Simulation summary

compound  symmetry  case  method  mean hole mass in HSE06 [mₑ]
Ba3Si2As4  C2/c  -  HSE06 with spin-orbit coupling where it matters, averaged at 300 K, over all directions  1.46
zinc-blende MgSe  F-43m  -  HSE06 with spin-orbit coupling where it matters, averaged at 300 K, over all directions  1.39
In2GeSe4  C2/m  -  HSE06 with spin-orbit coupling where it matters, averaged at 300 K, over all directions  0.32
MgTe  F-43m  -  HSE06 with spin-orbit coupling where it matters, averaged at 300 K, over all directions  0.92
CuCd2GaTe4  I-42m  -  HSE06 with spin-orbit coupling where it matters, averaged at 300 K, over all directions  0.48
changchengite (BiIrS)  -  -  HSE06 with spin-orbit coupling where it matters, averaged at 300 K, over all directions  0.39
ZnGaPS  R3m  -  HSE06 with spin-orbit coupling where it matters, averaged at 300 K, over all directions  0.52
MgSiAsP  I2_12_12_1  -  HSE06 with spin-orbit coupling where it matters, averaged at 300 K, over all directions  0.45
GeAs4Se8  F-43m  -  HSE06 with spin-orbit coupling where it matters, averaged at 300 K, over all directions  0.57
Ag2CdSiTe4  I-4  carriers: holes  HSE06 with spin-orbit coupling where it matters, averaged at 300 K, over all directions  0.56
ordered ZnTe0.75Se0.25  P-43m  -  HSE06 with spin-orbit coupling where it matters, averaged at 300 K, over all directions  0.49
ordered Mg0.5Cd0.5SnP2  I-4  carriers: holes  HSE06 with spin-orbit coupling where it matters, averaged at 300 K, over all directions  0.58
wurtz-stannite Cu2MgSiSe4  -  -  HSE06 with spin-orbit coupling where it matters, averaged at 300 K, over all directions  0.72
Be2SnGeP4  I-4  -  HSE06 with spin-orbit coupling where it matters, averaged at 300 K, over all directions  0.39
luzonite-type In3GaAs4  P-43m  -  HSE06 with spin-orbit coupling where it matters, averaged at 300 K, over all directions  0.47
Ag4Hg3Sn2Se9  Cm  carriers: holes  HSE06 with spin-orbit coupling where it matters, averaged at 300 K, over all directions  0.48